Calculated properties

We ran LC-ωPBE-D3(BJ)/SMD//B3LYP-D4 on the reaction of the HF2⁻ anion with SiH2(GeH3)–GeH3 (model compound for SiGe) that cleaves the Si–Ge linkage in water (3 extra explicit H2O, [etchant] = 1 M, associative pathway) (remark: this method missed its lab check; the change with temperature is unreliable; rough, as its top isn't a saddle; ωB97M-V's barriers for Ge and SiGe are far above those from measured etch rates) and found that its log10 of the Eyring rate constant per bond (s⁻¹) at 80 °C and 1 M etchant is -3.5.
When W on In's site in bixbyite In2O3 (Ia-3) (on the 24d site with 6 O neighbours at a mean 2.19 Å) is calculated with DD-RSH-CAM (remark: this charge state isn't settled), the distance between W and its nearest neighbor O in the +3 charge state is 1.85 Å, the displacement of W from the lattice site in charge state +3 is 0.02 Å, the distance between W and its nearest neighbor O in the +2 charge state is 1.91 Å and the displacement of W from the lattice site in charge state +2 is 0.01 Å.
We ran PBEsol on r2SCAN geometries on the model's 6 Hf atoms bonded to five O and one Ru in the amorphous HfO2 in a stack of amorphous HfO2 between Ru(0001) electrodes (remark: atoms' shifts narrowly missed their lab check; one small model of the interface; the stack has a lower, rebuilt form; the shift's zero is unsure by a few tenths of an eV; the frozen core made Hf's shifts 21% too large in test molecules) and found that its site-averaged initial-state Hf 4f XPS shift relative to the mean line 3 to 5.5 Å away from the metal in amorphous HfO2 is -0.08 eV, its lower end of the range of initial-state Hf 4f XPS shifts relative to the mean line 3 to 5.5 Å away from the metal in amorphous HfO2 is -0.40 eV and its highest Hf 4f binding energy shift in the initial-state approximation, relative to the average binding energy in amorphous HfO2 at 3–5.5 Å from the metal is 0.28 eV.
We ran r2SCAN + T-matrix and Boltzmann transport on a beryllium dopant on an aluminum site in AlN (-1 charge state, 1 × 10²⁰ defects per cm³, excluding scattering by free carriers, isotropic average) (remark: this method missed its lab check on dopants that give free carriers; the defect's scattering is probably a little low) and found that its phonon thermal conductivity at 300 K with defect-induced force-constant changes but no mass difference is 249 W/m·K.
When SiMe2(NMe2)2 adsorbed on bare monoclinic HfO2(-111) (coverage 0.76 per nm², intact) is calculated with RPBE-D3//r2SCAN+rVV10 (remark: not checked against measurements; at best metastable, as a reacted form is lower in r2SCAN+rVV10), the E_slab+ads − E_slab − E_ads,free is -1.54 eV.
We ran harmonic transition-state theory on RPBE//rev-vdW-DF2 on the surface reaction AlH(CH3)2(ads) + TiBr4(ads) → AlH(CH3)2Br(ads) + TiBr3(ads) on Al-terminated Al3Ti(110) (remark: the program warned about an electronic state) and found that its log10 k_fwd (s⁻¹ per site, unit coverages) at 200 °C is 8.4, its log10 k_fwd (s⁻¹ per site, unit coverages) at 300 °C is 9.2, its log10 k_fwd (s⁻¹ per site, unit coverages) at 400 °C is 9.8 and its log10 of the reverse rate constant in s⁻¹ at 300 °C, per site at unit coverages is 10.0.
When the etch step (*O)2SiF2 + H2O(g) + H2O(g) → (*O)SiF2(OH) + *OH + H2O(g) (H2O breaking the Si-O back bond, with a second H2O as the proton's relay) on α-quartz SiO2(0001) surface with 9.7 geminal OH groups per nm² (in-plane cell area of 1.44 nm²) is calculated with HSE06-D3(BJ)//r2SCAN+rVV10 with a CCSD(T) cluster correction (remark: not checked against measurements; a better way to the gas may need less), the energy required to desorb the volatile reaction product is 0.56 eV.
We ran RPA@PBEsol//r2SCAN+rVV10 on MoF6 adsorbed on bare anatase TiO2(101) (coverage 0.86 per nm², intact) (remark: not checked against measurements; at best metastable, as a reacted form is lower in r2SCAN+rVV10) and found that its E_slab+ads − E_slab − E_ads,free is -0.39 eV.
We ran optB88-vdW//r2SCAN+rVV10 on a full inhibitor layer of pinacolborane (bound by HBpin + H* → BC6H12O2* + H2) on amorphous Al2O3 with 7.2 OH per nm² (1.11 nm² cell, 2.7 molecules per nm²) (remark: r2SCAN+rVV10 missed its lab check on layers' densities and losses; one patch of a glass that a learned potential made; the slab has a lower form) and found that its mean reaction energy, ΔE_rxn, per molecule is -1.82 eV and its reaction energy for returning the most weakly bound molecule to the layer is -1.67 eV.
We ran PBE0-D3(BJ) on the gas-phase reaction W(CO)5(py) → W(CO)4(py) + CO (py: pyridine) and found that its d(W-C) to the leaving ligand in the reactant is 2.036 Å, its total WMBO to the leaving ligand is 0.86, its inverse compliance constant of the breaking bond is 244 N/m, its Bader fragment charge of the leaving ligand before dissociation is -0.31 e and its electronic dissociation energy with fragments kept at their geometries in the reactant is 222 kJ/mol.
When a hydroxyl's O at interstitial H (charge +1) in In-Ga-Zn oxide (amorphous, 2:2:1 metal atomic ratio) is calculated with LAK ΔSCF on r2SCAN geometries (remark: a learned potential made the glass; without the cell's charged background, about 0.2 eV higher per unit of positive charge; some sites include a lasting rearrangement of the glass), the mean core-level binding-energy shift ΔEB of O 1s (4 sites bonded to 2 In and 1 Zn, zero at the O average of the defect-free film) is 1.23 eV, the mean shift in O 1s core-electron binding energy (ΔCEBE) across the 3 sites whose first coordination shell is 3 In, measured from the O average in the defect-free film is 1.46 eV, the mean core-level binding-energy shift ΔEB of O 1s (5 sites bonded to 1 In and 1 Ga, zero at the O average of the defect-free film) is 1.30 eV, the avg. ΔBE(O 1s) (4 sites bonded to 1 In + 1 Ga + 1 Zn, vs. mean O BE of the defect-free film) is 1.97 eV and the mean core-level binding-energy shift ΔEB of O 1s (3 sites bonded to 1 In and 1 Zn, zero at the O average of the defect-free film) is 1.23 eV.
We ran LAK on r2SCAN geometries on a Ga atom (bonded to 6 O at 1.94 to 2.20 Å) in In-Ga-Zn oxide (amorphous, 5:1:3 metal atomic ratio) (pristine structure from quench run 4) (remark: such values missed their lab check; a learned potential made the glass) and found that its NQCC C_Q for Ga-71 is 15.0 MHz.
We ran PBEsol on r2SCAN geometries on Ru on N's site in TiN (Fm-3m) (remark: not checked against measurements) and found that its Ru impurity formation energy, referenced to bulk Ru and N2 is 8.38 eV.
When the removal of one hydrogen atom from an isolated CoHF molecule to leave CoF is calculated with B2GP-PLYP-D3(BJ)//ωB97X-D3(BJ) (remark: not checked against measurements; a ground state's spin is unsure), the bond dissociation energy at 0 K is 3.08 eV.
When a tin–oxygen divacancy (V_Sn–V_O) in tetragonal rutile SnO2 (ground-state structure at each charge state q) is calculated with r2SCAN meta-GGA (remark: the supercell may bias an open shell's anisotropy; not checked against measurements), the strain derivative of the defect formation energy, dE_f/dε, for biaxial tension in the (001) plane, q = -1, EF at the VBM is -152 meV/%, the minimum ∂E_form/∂ε over orientations, uniaxial tension along [100] with lateral relaxation, charge state -1, Fermi level at Ev is -43 meV/% and the max. dE_f/dε over orientations (uniaxial stress ∥ [100], tensile ε > 0, q = -1, EF = E_VBM) is -18 meV/%.
When the gas-phase dissociation CBr2I⁺ → CBrI⁺ + Br is calculated with ωB97M-V//ωB97X-D3(BJ) (remark: not checked against measurements), the 0 K dissociation energy is 3.14 eV.
When a phosphorus dopant on a zirconium site in orthorhombic ZrO2 (Pca21) is calculated with r2SCAN with HSE06 band edges (remark: such peaks were too low in GaN; this method missed its lab check on levels), the free-to-bound emission peak (radiative hole capture, initial q = -1) is 1.73 eV.
We ran harmonic transition-state theory on optB88-vdW//rev-vdW-DF2 on the surface reaction Si3H8* → SiH3SiHSiH3* + H* on the Si-terminated PtSi(011) surface (axes b < a < c) (remark: the same calculation in rev-vdW-DF2 missed its lab check on barriers) and found that its log10 of the forward rate constant in s⁻¹ at 200 °C is 10.6, its log10 of the forward rate constant in s⁻¹ at 300 °C is 10.9, its log10 of the forward rate constant in s⁻¹ at 400 °C is 11.1, its log10 of the reverse rate constant in s⁻¹ at 300 °C, per site at unit coverages is -0.9 and its log10 of the reaction probability per gas-surface collision at 300 °C is -0.8.
When a single Ru adatom on Cu(111) with 0.25 ML Ge substituted into the top layer is calculated with transition-state theory on RPBE with r2SCAN+rVV10's prefactor (remark: not checked against measurements; functionals disagree on its spin; the added element's arrangement is assumed; the prefactor is assumed, and may be tenfold off), the atomic exchange rate per path, adatom with surface atom, at 25 °C is 4.6e+08 s⁻¹, the atomic exchange rate per path, adatom with surface atom, at 100 °C is 2.6e+09 s⁻¹, the atomic exchange rate per path, adatom with surface atom, at 250 °C is 1.9e+10 s⁻¹ and the atomic exchange rate per path, adatom with surface atom, at 400 °C is 5.9e+10 s⁻¹.
We ran rev-vdW-DF2 on HCl* → Cl* + H* on N-precovered Mo(110) (8.0 N/nm²) (A = 1.12 nm²) (remark: this method missed its lab check on clean surfaces' barriers; any barrier to entering the layer is left out) and found that its Ea,app (from the gas-phase reactant) is 0.26 eV.
We ran ωB97M-V//ωB97X-D3(BJ) on the gas-phase dissociation TiCl3(OEt)⁺ → TiCl2(OEt)⁺ + Cl (remark: not checked against measurements; the ion is at best metastable) and found that its 0 K dissociation energy is 1.67 eV.
When an O atom (bonded to 4 In at 2.07 to 2.20 Å) in amorphous InZnO_x (In/Zn = 5/1) (pristine structure from quench run 1) is calculated with r2SCAN with semicore states (remark: such values missed their lab check; a learned potential made the glass), the nuclear quadrupole coupling constant C_Q of ¹⁷O is -2.92 MHz.
We ran r2SCAN meta-GGA on wurtzite Zn0.67Mg0.33O with Ti on 2.08% of the cation sites and compensating vacancies on 2.08% of the cation sites (stress-free, one quasi-random Zn30Mg16TiO48 cell) (remark: not checked against measurements) and found that its piezoelectrically stiffened longitudinal sound velocity along the c axis is 6.47 km/s.
We ran HSE06-D3(BJ)//r2SCAN+rVV10 on the etch reaction GaF3(s) + 2 NH3(g) → GaF3(NH3)2(g) of bulk GaF3 crystal (R-3c) (remark: only r2SCAN+rVV10 has a lab check's verdict) and found that its overall energy of reaction per atom etched is -0.04 eV.